Relaxed structures from a DFT study of the aqueous cleavage of the Si-O bond of SiF3-OSi(OH)3 (a cluster model of SiO2) by H2F3⁻; 3 further explicit waters

They can include metastable forms and fragments. Learned potentials proposed many of the starting structures.

An intermediate (6 F, 11 H, 7 O and 2 Si atoms, charge -1, singlet), relaxed in B3LYP-D4 in a continuum of water:
26
pbc="F F F"
O -2.774 1.61 0.86
Si -1.295 0.89 0.807
O -0.086 1.955 1.163
O -1.377 -0.205 2.013
O -1.009 0.199 -0.633
Si -0.745 0.952 -2.211
F -2.189 0.337 -2.827
F -1.51 2.375 -1.65
F 0.132 -0.405 -2.705
F 2.635 0.276 -0.843
F -0.387 1.731 -3.67
F 0.805 1.64 -1.557
O -0.381 -2.354 -0.475
O 1.811 -1.834 0.55
O 1.109 -1.02 2.933
H -2.966 2.155 0.08
H 0.447 2.215 0.393
H -0.527 -0.524 2.39
H 1.631 -0.277 3.279
H 0.876 -2.111 0.09
H -0.695 -1.412 -0.62
H 1.149 -1.708 3.618
H 1.597 -1.52 1.489
H 2.154 -1.049 0.05
H -0.273 -2.735 -1.36
H 1.866 0.819 -1.163

The products' complex (6 F, 11 H, 7 O and 2 Si atoms, charge -1, singlet), relaxed in B3LYP-D4 in a continuum of water:
26
pbc="F F F"
O 0.401 1.392 -3.129
Si 0.713 0.4 -1.869
O 2.119 -0.326 -2.276
O 1.004 1.225 -0.468
O -0.533 -0.631 -1.682
Si -2.752 1.506 0.227
F -4.182 1.511 -0.626
F -2.902 -0.083 0.527
F -3.338 2.547 1.325
F 2.754 -2.016 -0.141
F -1.255 1.481 1.07
F -1.956 2.106 -1.061
O 2.37 -0.251 1.4
O -0.071 -2.486 0.209
O -0.122 -0.732 2.378
H -0.41 1.921 -3.096
H 2.466 -0.984 -1.64
H 0.225 1.45 0.08
H -0.629 0.041 2.061
H 2.614 -1.246 0.595
H 1.553 -0.483 1.914
H -0.419 -0.897 3.286
H -0.144 -1.966 1.041
H -0.438 -1.332 -0.98
H 2.039 0.443 0.778
H 0.89 -2.591 0.08
